{"compound": "Cs2AgCuBr4Cl2", "space_group": "I4/mmm", "method": "r2SCAN+U+rVV10", "fraction of incident sunlight absorbed by an opaque specimen [%]": 68, "visible light transmittance of a 10 nm film [%]": 76, "spectral width of the hyperbolic regime [eV]": 0.60, "mean imaginary dielectric constant ε₂ due to interband transitions at wavelengths of 800 to 2500 nm": 12}
{"compound": "Ra3(AsO4)2", "space_group": "R-3m, rhombohedral", "method": "r2SCAN", "formation enthalpy [eV atom⁻¹]": -2.5}
{"compound": "Tl3Mn2CrF9", "space_group": "C2/m, monoclinic", "method": "r2SCAN+U", "electron mass parallel to the b-axis [m_0]": 0.41, "conduction-band effective mass at 22° from [101] [m_0]": 0.42, "conduction-band effective mass at 2° from [10−1] [m_0]": 0.80}
{"compound": "Na3Cr(PO4)2", "space_group": "C2/m, monoclinic", "method": "r2SCAN+U", "C11 [GPa]": 180, "C12 [GPa]": 43.0, "C13 [GPa]": 50.2, "C22 [GPa]": 226, "C23 [GPa]": 44.4, "C33 [GPa]": 155}
{"compound": "Rb4Ce3HfSe8", "space_group": "R-3m, rhombohedral", "method": "r2SCAN+rVV10", "ρλ along the worst axis [×10⁻¹⁶ Ω m²]": 110, "spin polarisation of the current [%]": 57}
{"compound": "Sc6C2Sb3", "space_group": "I4/mmm", "method": "r2SCAN", "formation enthalpy [eV atom⁻¹]": -0.9}
{"compound": "Cs5PTe", "space_group": "P4/mmm, tetragonal", "method": "r2SCAN+rVV10", "electron density-of-states effective mass [m_0]": 0.37, "CB effective density of states at 300 K [cm^-3]": 5.6e+18, "energy separation to the next conduction band [eV]": 0.80, "effective mass (holes) [m_0]": 0.98, "DOS effective mass m*_DOS (holes) [m_0]": 1.2, "effective valence band density of states (300 K) [cm^-3]": 3.2e+19}
{"compound": "ordered Hf0.5Zr0.5O2", "space_group": "Cmmm, orthorhombic", "method": "r2SCAN", "shear modulus [GPa]": 104, "modulus of elasticity [GPa]": 268, "Poisson ratio": 0.30, "D_calc [g/cm^3]": 7.26, "bulk modulus of elasticity [GPa]": 216, "A^U": 1.7}
{"compound": "Cs3TeO4F", "space_group": "P-43m, cubic", "method": "r2SCAN+rVV10", "shortest Te–O distance [angstrom]": 1.82, "shortest Cs–O distance [angstrom]": 3.03, "shortest Cs–F distance [angstrom]": 3.06}
{"compound": "ZnIn2CrF6", "space_group": "I4/mmm", "method": "r2SCAN+U", "Curie temperature [K]": 1.8, "T_ord (mean field) [K]": 2.7, "Weiss temperature θ_W [K]": 2.7, "magnon bandwidth [meV]": 0.61, "spin-wave stiffness coefficient [meV Å²]": 1.2, "A_ex [pJ/m]": 0.01}
{"compound": "NiRuF5", "space_group": "C2/c", "method": "r2SCAN+U", "V/N [Å^3/atom]": 14}
{"compound": "RbK2Tl3Cl6", "space_group": "C2/m", "method": "r2SCAN+rVV10", "bulk modulus [GPa]": 22}